Computed values

## MgCaSrP2, thin (110)-oriented layer, film thickness ~8 Å, plane indexed on the ordered lattice, Cd replacing the outermost Ca atoms
DFT (LDA) results
ionization potential: 4.08 eV

## SnAgSb (110) surface (space group F-43m), 11.9 Å thick layer
TASK results
ionization potential: 4.13 eV

## In5P2AsSb2 (100) surface (space group Imm2), 4.4 Å thick layer
SG4 results
ionization potential: 4.99 eV

## cobalt phosphoselenide (100) surface (space group P2_1/c), 16.6 Å thick layer
DFT-PBEsol results
ionization potential: 4.98 eV

## BeHgS2 (space group R3m), (11-20) surface, 9.3 Å film
MS-PBEl results
ionization potential: 5.68 eV

## NaRbS (100) surface (space group P4/nmm), 11.6 Å thick layer
DFT-PBEsol results
ionization potential: 3.68 eV

## CdNaAs (001) surface (space group Pnma), 16.0 Å thick layer
DFT-HSE06 results
ionization potential: 3.45 eV

## PbMgSe2 (100) surface (space group C2/m), 16.2 Å thick layer
rVV10 results
ionization potential: 4.53 eV

## TaYN2O (110) surface (space group Pmc2_1), 9.4 Å thick layer
DFT-HSE06 results
ionization potential: 6.51 eV

## Sn4GeS5Se5 (space group Cm), two-dimensional crystal, 2-layer slab
PBEsol+D3(BJ) results
remark: doubtful
ionization potential: 6.19 eV

## AuCs5As2 (11-20) surface (space group R-3m), 6.1 Å thick layer
DFT-r2SCAN results
ionization potential: 1.27 eV

## WN2 (space group P6422), (10-11) surface, 11.9 Å film
DFT-r2SCAN results
ionization potential: 4.91 eV

## PbHgO3 (11-20) surface (space group R-3), 8.7 Å thick layer
DFT-r2SCAN results
ionization potential: 6.67 eV

## Hf3ZrS2Se6, sheet
DFT-HSE06 results
ionization potential: 6.32 eV

## BiLi2CsBr6 (11-20) surface (space group R-3), 6.9 Å thick layer
r2SCAN+rVV10 results
ionization potential: 6.87 eV

## Al3In2P3As2 (010) surface (space group Cm), 4.0 Å thick layer
DFT-PBEsol results
ionization potential: 5.60 eV